When AgSe₃I (Pmna) is calculated with r²SCAN+rVV10, the electron occupation of the 4d subshell per silver atom is 9.9, the occupied Ag 4d band centre relative to the VBM is -3.12 eV, the electron occupation of the 4p subshell per selenium atom is 4.1, the electron occupation of the 5p subshell per iodine atom is 5.5 and the occupied I 5p band centre relative to the VBM is -1.78 eV.
When Ti2Ni3Al (Cmmm) is calculated with DFT (r2SCAN), the electron occupation of the 3d subshell per titanium atom is 2.9, the Ti 3d-band center vs. EF (occupied states) is -2.60 eV, the electron occupation of the 3d subshell per nickel atom is 8.8, the Ni 3d-band center vs. EF (occupied states) is -2.56 eV, the electron occupation of the 3p subshell per aluminum atom is 2.6 and the Al 3p-band center vs. EF (occupied states) is -3.74 eV.
When SrAu₆Ge₃ (R3) is calculated with DFT (r2SCAN), the electron occupation of the 5d subshell per gold atom is 9.7, the Au 5d-band center vs. EF (occupied states) is -4.84 eV, the electron occupation of the 4s subshell per germanium atom is 1.7, the Ge 4s-band center vs. EF (occupied states) is -8.66 eV, the electron occupation of the 4p subshell per germanium atom is 3.0 and the Ge 4p-band center vs. EF (occupied states) is -3.69 eV.
We ran r²SCAN+rVV10 on Tl₃PbPu₂S₆ (C2/m) and found that its electron occupation of the 6d subshell per plutonium atom is 2.2, its electron occupation of the 5f subshell per plutonium atom is 5.1, its Pu 5f-band center vs. EF (occupied states) is -1.43 eV, its electron occupation of the 3p subshell per sulfur atom is 4.5 and its S 3p-band center vs. EF (occupied states) is -2.79 eV.
When C₁₁H₁₁FO₂ (P2₁) is calculated with r²SCAN+rVV10, the electron occupation of the 2p subshell per carbon atom is 2.8, the occupied C 2p band centre relative to the VBM is -5.14 eV, the electron occupation of the 1s subshell per hydrogen atom is 0.7, the occupied H 1s band centre relative to the VBM is -5.82 eV, the electron occupation of the 2p subshell per oxygen atom is 4.4 and the occupied O 2p band centre relative to the VBM is -4.15 eV.
We ran r²SCAN+rVV10 on BaAg2BiSb (P4/nmm) and found that its electron occupation of the 5p subshell per barium atom is 6.0, its Ba 5p-band center vs. EF (occupied states) is -13.85 eV, its electron occupation of the 4d subshell per silver atom is 9.8, its Ag 4d-band center vs. EF (occupied states) is -4.87 eV, its electron occupation of the 6s subshell per bismuth atom is 1.9 and its Bi 6s-band center vs. EF (occupied states) is -10.95 eV.
When Ag9Zn2Sn (P4/mmm) is calculated with DFT (r2SCAN), the electron occupation of the 4d subshell per silver atom is 9.9, the Ag 4d-band center vs. EF (occupied states) is -5.04 eV, the electron occupation of the 3d subshell per zinc atom is 10, the Zn 3d-band center vs. EF (occupied states) is -7.72 eV, the electron occupation of the 5s subshell per tin atom is 1.7 and the Sn 5s-band center vs. EF (occupied states) is -7.43 eV.
We ran DFT (r2SCAN) on BaSrMgNbO₆ (F4̄3m) and found that its electron occupation of the 5p subshell per barium atom is 5.9, its Ba 5p-band center vs. EF (occupied states) is -10.05 eV, its electron occupation of the 4d subshell per niobium atom is 2.6, its Nb 4d-band center vs. EF (occupied states) is -3.29 eV, its electron occupation of the 2p subshell per oxygen atom is 5.1 and its O 2p-band center vs. EF (occupied states) is -1.77 eV.
We ran DFT (r2SCAN) on Sr3Zn4Al4 (I-43m) and found that its electron occupation of the 3d subshell per zinc atom is 9.9, its Zn 3d-band center vs. EF (occupied states) is -7.55 eV, its electron occupation of the 3p subshell per aluminum atom is 3.1 and its Al 3p-band center vs. EF (occupied states) is -2.59 eV.
We ran DFT (r2SCAN) on AcO(OH) (P2₁) and found that its electron occupation of the 1s subshell per hydrogen atom is 0.3 and its occupied H 1s band centre relative to the VBM is -5.36 eV.
When NaCu₂AmF₈ (I422) is calculated with r²SCAN+U, the electron occupation of the 3d subshell per copper atom is 9.1, the occupied Cu 3d band centre relative to the VBM is -4.75 eV, the electron occupation of the 6d subshell per americium atom is 0.9, the occupied Am 6d band centre relative to the VBM is -5.58 eV, the electron occupation of the 5f subshell per americium atom is 6.1 and the occupied Am 5f band centre relative to the VBM is -0.38 eV.
We ran r²SCAN+U on Cs₂Cu₃CoF₁₂ (P1) and found that its electron occupation of the 2p subshell per fluorine atom is 5.7 and its occupied F 2p band centre relative to the VBM is -3.30 eV.
We ran DFT (r2SCAN) on ZrRhIn (P6̄2m) and found that its electron occupation of the 4d subshell per zirconium atom is 2.9, its Zr 4d-band center vs. EF (occupied states) is -2.18 eV, its electron occupation of the 4d subshell per rhodium atom is 8.3, its Rh 4d-band center vs. EF (occupied states) is -2.59 eV, its electron occupation of the 5s subshell per indium atom is 1.1 and its In 5s-band center vs. EF (occupied states) is -6.24 eV.
We ran DFT (r2SCAN) on NaTlCrO4 (P21/m) and found that its electron occupation of the 2p subshell per oxygen atom is 4.7 and its occupied O 2p band centre relative to the VBM is -1.99 eV.
We ran r²SCAN+rVV10 on C₁₃H₁₃CuN₃O₃ (P2₁) and found that its electron occupation of the 2p subshell per carbon atom is 2.8, its occupied C 2p band centre relative to the VBM is -5.26 eV, its electron occupation of the 2p subshell per oxygen atom is 4.8 and its occupied O 2p band centre relative to the VBM is -4.54 eV.
When C₃H₁₄FInN₂O₆P₂ (P1̄) is calculated with r²SCAN+rVV10, the electron occupation of the 2p subshell per oxygen atom is 5.0, the occupied O 2p band centre relative to the VBM is -2.11 eV, the electron occupation of the 2p subshell per fluorine atom is 5.6 and the occupied F 2p band centre relative to the VBM is -2.33 eV.